DFT results

Task: estimate the HSE06 on r²SCAN geometries result for InAs (space group F-43m) doped with 5.6×10²⁰ cm⁻³ C occupying 3.12% of the As sublattice (non-SOC calculation, ordered array of charge-neutral dopants, undoped r2SCAN+rVV10 cell parameters) (remark: not checked against measurements).
Answer: rms hole–impurity matrix element times supercell volume at momentum transfer 0.52 Å⁻¹, 0.24 eV from the band edge 47 eV Å³

Task: estimate the HSE06 on r²SCAN geometries result for 4H-SiC:Al (P63mc, 1.56% of Si sites, [Al] = 7.6×10²⁰ cm⁻³) (ordered neutral h-site dopants, 4 C neighbors, undoped-host lattice (r2SCAN), site sym. 3m, w/o SOC) (remark: not checked against measurements; another form is close in energy, and other methods may prefer it).
Answer: rms hole–impurity matrix element times supercell volume at momentum transfer 0.59 Å⁻¹, 0.14 eV from the band edge 92 eV Å³

Q: What does r²SCAN give for 3C-SiC (F-43m) with In on 1.56% of the C sites (7.6×10²⁰ cm⁻³) (periodic array of neutral dopants, at the undoped r2SCAN lattice, no spin-orbit coupling) (remark: not checked against measurements)?
A: The rms hole–impurity matrix element times supercell volume at momentum transfer 0.62 Å⁻¹, 0.14 eV from the band edge is 24 eV Å³.

Task: estimate the r²SCAN result for 3C-SiC (F-43m) with Al on 6.25% of the Si sites (3.0×10²¹ cm⁻³) (periodic array of neutral dopants, at the undoped r2SCAN lattice, no spin-orbit coupling) (remark: not checked against measurements).
Answer: rms hole–impurity matrix element times supercell volume at momentum transfer 1.02 Å⁻¹, 0.17 eV from the band edge 41 eV Å³

Task: estimate the TASK on r²SCAN geometries result for SiGe (space group F-43m) doped with 7.3×10²⁰ cm⁻³ B occupying 3.12% of the Ge sublattice (ordered alloy, neutral dopants in a periodic supercell, undoped r2SCAN lattice parameters, without SOC) (remark: not checked against measurements).
Answer: rms hole–impurity matrix element times supercell volume at momentum transfer 0.57 Å⁻¹, 0.34 eV from the band edge 44 eV Å³

Q: What does TASK on r²SCAN geometries give for GaAs (space group F-43m) doped with 3.4×10²⁰ cm⁻³ Mg occupying 1.56% of the Ga sublattice (neutral dopants arranged periodically, fixed undoped r2SCAN cell, without spin-orbit interaction) (remark: not checked against measurements)?
A: The rms hole–impurity matrix element times supercell volume at momentum transfer 0.48 Å⁻¹, 0.20 eV from the band edge is 32 eV Å³.

Q: What does TASK on r²SCAN geometries give for Tl-doped Si (Fd-3m, 3.12 at.% substitutional Tl, 1.5×10²¹ cm⁻³) (neutral dopants arranged periodically, fixed undoped r2SCAN cell, without spin-orbit interaction) (remark: not checked against measurements)?
A: The rms hole–impurity matrix element times supercell volume at momentum transfer 0.82 Å⁻¹, 0.32 eV from the band edge is 180 eV Å³.

Task: estimate the LAK on r²SCAN geometries result for InAs (space group F-43m) doped with 2.8×10²⁰ cm⁻³ Zn occupying 1.56% of the In sublattice (non-SOC calculation, ordered array of charge-neutral dopants, undoped r2SCAN+rVV10 cell parameters) (remark: not checked against measurements).
Answer: rms hole–impurity matrix element times supercell volume at momentum transfer 0.45 Å⁻¹, 0.17 eV from the band edge 37 eV Å³

Task: estimate the LAK on r²SCAN geometries result for InP (F-43m) with Ge on 3.12% of the P sites (6.1×10²⁰ cm⁻³) (periodic array of neutral dopants, at the undoped r2SCAN+rVV10 lattice, no spin-orbit coupling) (remark: not checked against measurements).
Answer: rms hole–impurity matrix element times supercell volume at momentum transfer 0.53 Å⁻¹, 0.23 eV from the band edge 140 eV Å³

Task: estimate the r²SCAN result for GaAs (space group F-43m) doped with 6.9×10²⁰ cm⁻³ C occupying 3.12% of the As sublattice (neutral dopants arranged periodically, fixed undoped r2SCAN cell, without spin-orbit interaction) (remark: not checked against measurements).
Answer: rms hole–impurity matrix element times supercell volume at momentum transfer 0.55 Å⁻¹, 0.27 eV from the band edge 48 eV Å³

Q: What does r²SCAN give for diamond-structure Ge (Fd-3m) in which Al replaces 0.781% of the atoms (N_Al = 3.4×10²⁰ cm⁻³) (periodic arrangement of neutral dopant atoms, undoped bulk r2SCAN cell dimensions, without spin-orbit coupling, E_CBM evaluated at L) (remark: not checked against measurements)?
A: The rms hole–impurity matrix element times supercell volume at momentum transfer 0.48 Å⁻¹, 0.28 eV from the band edge is 43 eV Å³.

Task: estimate the LAK on r²SCAN geometries result for Si3Ge:Ga (P-4m2, [Ga] = 3.8×10²⁰ cm⁻³, 1.04% of Si sites) (ordered alloy, periodic array of neutral dopants, site beside 2 Si and 2 Ge, at the undoped r2SCAN lattice, site symmetry mm2, no spin-orbit coupling) (remark: not checked against measurements; another form is close in energy, and other methods may prefer it).
Answer: rms hole–impurity matrix element times supercell volume at momentum transfer 0.49 Å⁻¹, 0.25 eV from the band edge 71 eV Å³